| crystal | space group | method | remark | net spin moment [Bohr magnetons per atom] |
|---|---|---|---|---|
| Pd₃S₈ | R3̄, no. 148 | r2SCAN meta-GGA | - | 0.00 |
| Ni₂WO₆ | Pbcn, no. 60 | r2SCAN+U | the magnetic order is undecided | 0.44 |
| Nb₂Cr₄C₃ | Pmma, no. 51 | r2SCAN meta-GGA | - | 0.00 |
| Sr3VO5 | P4/nbm | r2SCAN+U | - | 0.00 |